LaF3(0001), reaction La* + 3 F* + 2 SiCl4(g) → La vacancy + LaFCl2(g) + 2 SiFCl3(g) at a top La atom (originally bonded to 9 F), 1.33 nm² cell by r2SCAN+rVV10 (remark: this method missed its lab check on which materials etch) => overall reaction energy per atom removed 5.27 eV
five-coordinate site of GaF3(01-12), reaction Ga* + 3 F* + 3 HNMe2(g) → Ga vacancy + Ga(NMe2)3(g) + 3 HF(g) at a top Ga atom (originally bonded to 5 F), 2.01 nm² cell by ωB97M-V//r2SCAN+rVV10 (remark: r2SCAN+rVV10 missed its lab check on which materials etch) => overall reaction energy per atom removed 5.96 eV
fluorinated α-Al2O3(0001), with 10.2 F per nm², reaction Al* + 3 F* + 3 SiH4(g) → Al vacancy + AlH3(g) + 3 SiH3F(g) at a top Al atom (originally bonded to 3 F and 3 O), in a rebuilt form of the surface, 1.37 nm² cell by RPBE//r2SCAN+rVV10 (remark: r2SCAN+rVV10 missed its lab check on which materials etch; the starting site has a lower form; the surface has many rebuilt forms, and lower ones may exist) => overall reaction energy per atom removed 4.72 eV
non-crystalline AlF3, reaction Al* + 3 F* + 2 SiH4(g) → Al vacancy + AlH2F(g) + 2 SiH3F(g) at a top Al atom (originally bonded to 5 F), 1.39 nm² cell by r2SCAN+rVV10 (remark: this method missed its lab check on which materials etch; one site of one small amorphous model) => overall reaction energy per atom removed 5.54 eV
Cl-terminated m-HfO2(-111) (9.2 Cl nm⁻²), reaction Hf* + 4 Cl* + 4 C2H6(g) → Hf vacancy + Hf(C2H5)4(g) + 4 HCl(g) at a top Hf atom (originally bonded to 4 O and 3 Cl), 1.31 nm² cell by r2SCAN+rVV10 (remark: this method missed its lab check on which materials etch; includes the strain of a crowded layer; may include a rearrangement of the surface) => overall reaction energy per atom removed 10.90 eV
CdF2(111), reaction Cd* + 2 F* + CH3COOH(g) → Cd vacancy + CdF(CH3COO)(g) + HF(g) at a top Cd atom (originally bonded to 7 F), 1.50 nm² cell by RPBE//r2SCAN+rVV10 (remark: r2SCAN+rVV10 missed its lab check on which materials etch) => overall reaction energy per atom removed 2.23 eV
non-crystalline HfF4, reaction Hf* + 4 F* + 2 SiI4(g) → Hf vacancy + HfF2I2(g) + 2 SiFI3(g) at a top Hf atom (originally bonded to 6 F), 1.39 nm² cell by RPBE//r2SCAN+rVV10 (remark: r2SCAN+rVV10 missed its lab check on which materials etch; one site of one small amorphous model) => overall reaction energy per atom removed 0.46 eV
NiCl2(10-14) surface, reaction Ni* + 2 Cl* + 2 HCOOH(g) → Ni vacancy + Ni(HCOO)2(g) + 2 HCl(g) at a top Ni atom (originally bonded to 5 Cl), 1.44 nm² cell by ωB97M-V//r2SCAN+rVV10 (remark: r2SCAN+rVV10 missed its lab check on which materials etch; another spin state is close in energy) => overall reaction energy per atom removed 3.78 eV
bulk YF3 in Pnma, etch reaction YF3(s) + 2 NH3(g) → YF3(NH3)2(g) by RPBE//r2SCAN+rVV10 (remark: only r2SCAN+rVV10 has a lab check's verdict) => overall reaction energy per atom removed 0.72 eV
fluorinated monoclinic ZrO2(-111), with 18.0 F per nm², reaction Zr* + 4 F* + THF(g) → Zr vacancy + ZrF4(THF)(g) at a top Zr atom (originally bonded to already come out onto the surface, 6.4 Å from its site, and has 6 F), in a rebuilt form of the surface, 1.33 nm² cell by ωB97M-V//r2SCAN+rVV10 (remark: not checked against measurements; the surface has many rebuilt forms, and lower ones may exist; the surface is metastable, as it has a lower form) => overall reaction energy per atom removed 1.50 eV
clean m-HfO2(-111), reaction Hf* + 4 Hacac(g) → Hf vacancy holding 4 H + Hf(acac)4(g) at a top Hf atom (originally bonded to 6 O), 1.31 nm² cell by r2SCAN+rVV10 (remark: this method missed its lab check on which materials etch) => overall reaction energy per atom removed -2.53 eV
clean (010) facet of β-Ga2O3, reaction Ga* + 3 Hhfac(g) → Ga vacancy holding 3 H + Ga(hfac)3(g) at a top Ga atom (originally bonded to 3 O), 1.37 nm² cell by HSE06-D3(BJ)//r2SCAN+rVV10 (remark: r2SCAN+rVV10 missed its lab check on which materials etch; the surface is metastable, as it has a lower form) => overall reaction energy per atom removed -4.06 eV
Co(0001) with an adatom, reaction Co* + 2 CH3COOH(g) → Co(CH3COO)2(g) + H2(g) at the added Co atom (originally bonded to 3 Co), 1.31 nm² cell by rev-vdW-DF2//r2SCAN+rVV10 (remark: not checked against measurements; another spin state is close in energy) => overall reaction energy per atom removed 0.84 eV
five-coordinate site of ScF3(100), reaction Sc* + 3 F* + SiI4(g) → Sc vacancy + ScF2I(g) + SiFI3(g) at a top Sc atom (originally bonded to 5 F), 1.62 nm² cell by RPBE//r2SCAN+rVV10 (remark: r2SCAN+rVV10 missed its lab check on which materials etch; the vacancy's form may be peculiar to r2SCAN+rVV10) => overall reaction energy per atom removed 4.36 eV
β-ZrF4(100) with one ZrF4 adunit, reaction Zr* + 4 F* + CH3OH(g) → ZrF3(OCH3)(g) + HF(g) at the added Zr atom (originally bonded to 6 F), 1.54 nm² cell by rev-vdW-DF2//r2SCAN+rVV10 (remark: r2SCAN+rVV10 missed its lab check on which materials etch) => overall reaction energy per atom removed 1.68 eV
HfF4(100), reaction Hf* + 4 F* + 3 SiBr4(g) → Hf vacancy + HfFBr3(g) + 3 SiFBr3(g) at a top Hf atom (originally bonded to 6 F), 1.52 nm² cell by HSE06-D3(BJ)//r2SCAN+rVV10 (remark: r2SCAN+rVV10 missed its lab check on which materials etch) => overall reaction energy per atom removed 2.33 eV